Calculated properties

Q: What does PBE0-D3(BJ)/SMD//B3LYP-D4 give for the aqueous cleavage of the Si-Sb bond of SiH2(OH)-SbH2 (a cluster model of antimony-doped silicon) by HF2⁻ with NH4⁺ (3 further explicit waters, etchant at 1 mol/L, its parts already together, associative path) (remark: this method missed its lab check; the change with temperature is unreliable)?
A: The decadic logarithm of the Eyring–Polanyi rate per bond in s⁻¹ at 80 °C with the pre-formed etchant complex at 1 mol dm⁻³ is 4.0.

Q: What does r2SCAN-D4/SMD//B3LYP-D4 give for the aqueous cleavage of the Sn-O bond of Sn(CH3)(OH)2-OSn(OH)2CH3 (a cluster model of a tin-oxo resist) by oxalic acid (3 further explicit waters, etchant at 1 mol/L, a path on which the metal first binds the new group) (remark: this method missed its lab check; the change with temperature is unreliable; the metal has fewer neighbors than in many solids, so may react far more easily than its film; the metal may hold too few waters; ωB97M-V's barriers on metals are below measured ones; forms with a further bridge, which can be much lower, were left out)?
A: The log10 of the Eyring rate constant per bond (s⁻¹) at 80 °C and 1 M etchant is 7.3.

Task: estimate the PBE0-D3(BJ)/SMD//B3LYP-D4 result for the aqueous cleavage of the Si-O bond of SiF3-OSiF3 (a cluster model of SiO2) by H3PO4 (3 further explicit waters, etchant at 1 mol/L, associative path) (remark: this method missed its lab check; the change with temperature is unreliable).
Answer: log10 of the Eyring rate constant per bond (s⁻¹) at 80 °C and 1 M etchant 5.8 and log10 of the Eyring rate constant per bond (s⁻¹) at 160 °C and 1 M etchant 5.0

Q: What does DLPNO-CCSD(T)/CBS//B3LYP-D4 plus ωB97M-V/SMD solvation give for the wet-etch step in which aqueous F⁻ with NH4⁺ cleaves the Si-Si bond of SiF3-SiH3 (cluster model of Si) (3 further explicit waters, etchant at 1 mol/L, its parts already together, associative path) (remark: this method missed its lab check; the change with temperature is unreliable)?
A: The decadic logarithm of the Eyring–Polanyi rate per bond in s⁻¹ at 80 °C with the pre-formed etchant complex at 1 mol dm⁻³ is 0.0.

Q: What does PBE0-D3(BJ)/SMD//B3LYP-D4 give for rupture of the silicon–carbon bond of the low-k organosilicate model compound Si(OH)3-CH3 by the OH⁻ anion in an aqueous medium (6 further explicit waters, etchant at 1 mol/L, associative path) (remark: this method missed its lab check; the change with temperature is unreliable; B3LYP-D4 and ωB97M-V disagree, so the saddle may be misplaced)?
A: The log10 of the Eyring rate constant per bond (s⁻¹) at 80 °C and 1 M etchant is -8.5.

Task: estimate the LC-ωPBE-D3(BJ)/SMD//B3LYP-D4 result for the aqueous cleavage of the Si-O bond of Si(OH)3-OAl(OH)2(H2O) (a cluster model of a silicate of Al) by water (3 further explicit waters, in pure water, associative path) (remark: this method missed its lab check; the metal has fewer neighbors than in many solids, so may react far more easily than its film; the metal may hold too few waters; forms with a further bridge, which can be much lower, were left out).
Answer: log10 k (Eyring, per bond, k in s⁻¹, 25 °C, pure water) -0.2

Q: What does PBE0-D3(BJ)/SMD//B3LYP-D4 give for the aqueous oxidation of the Si-H bond of SiH-H on an edge of a ten-atom cage cut from silicon and capped with H, as on a (100) face (a cluster model of silicon) by H2SO5 (3 further explicit waters, etchant at 1 mol/L, its parts already together, one-step oxidation) (remark: this method missed its lab check; the change with temperature is unreliable; B3LYP-D4 and ωB97M-V disagree, so the saddle may be misplaced)?
A: The decadic logarithm of the Eyring–Polanyi rate per bond in s⁻¹ at 80 °C with the pre-formed etchant complex at 1 mol dm⁻³ is -4.3 and the decadic logarithm of the Eyring–Polanyi rate per bond in s⁻¹ at 130 °C with the pre-formed etchant complex at 1 mol dm⁻³ is -3.2.

Task: estimate the r2SCAN-D4/SMD//B3LYP-D4 result for the Si-N bond-breaking reaction in wet etching of silicon nitride (modeled as a Si(NH2)(OH)2-NH2 cluster) by aqueous OH⁻ with N(CH3)4⁺ (3 further explicit waters, etchant at 1 mol/L, its parts already together, associative path) (remark: this method missed its lab check; the change with temperature is unreliable; ωB97M-V's Si-N barriers are far below those from measured etch rates).
Answer: decadic logarithm of the Eyring–Polanyi rate per bond in s⁻¹ at 80 °C with the pre-formed etchant complex at 1 mol dm⁻³ 4.1